r²SCAN gives shandite Co3In2S2 a net moment of 0.00 μB per atom.